DFT results

Cu (space group No. 225), (111) cleavage through a layer of substitutional Ca on Cu sites, Γ_Ca = 4.52 nm⁻² (1 per 4 primitive 2D cells), cell charge q = 0, cleaved between atomic planes spaced by 2.06 Å by r2SCAN+rVV10 on r2SCAN geometries (remark: not checked against measurements) → ideal work of separation to form two relaxed surfaces 1.668 J m⁻²
Be (space group No. 194), (0001) cleavage, cleaved between atomic layers spaced 1.78 Å apart by r2SCAN+rVV10 on r2SCAN geometries (remark: not checked against measurements) → work of cleavage into two relaxed (1×1) surfaces 3.99 J m⁻², ideal work of separation W_sep to create two unrelaxed surfaces 4.04 J m⁻², critical stress σ_c for rigid cleavage, estimated at the r²SCAN peak-stress opening 39.4 GPa
Au (space group No. 225), (100) cleavage, cleaved between atomic layers spaced 2.06 Å apart by PBEsol on rescaled r2SCAN geometries (remark: not checked against measurements) → work of cleavage into two relaxed (1×1) surfaces 2.37 J m⁻², ideal work of separation W_sep to create two unrelaxed surfaces 2.38 J m⁻², critical stress σ_c for rigid cleavage, estimated at the r²SCAN peak-stress opening 17.6 GPa
Al (space group No. 225), (111) cleavage through a layer of substitutional S on Al sites, Γ_S = 3.63 nm⁻² (1 per 4 primitive 2D cells), cell charge q = 0, cleaved between atomic planes spaced by 2.30 Å by PBEsol on rescaled r2SCAN geometries (remark: not checked against measurements) → ideal work of separation to form two relaxed surfaces 1.231 J m⁻²